Computed values

We ran LAK on r2SCAN geometries on an O atom (bonded to 2 In and 2 Zn; 3.41 Å from the defect) at interstitial H (charge +1; as a hydroxyl; nearest metals In at 2.6 Å, In at 2.7 Å, Zn at 2.8 Å, Zn at 3.0 Å and In at 3.1 Å) in low-density amorphous InGaZnO4 (5.53 g/cm³) (remark: such values missed their lab check; a learned potential made the glass) and found that its quadrupole coupling C_Q of ¹⁷O is -1.17 MHz.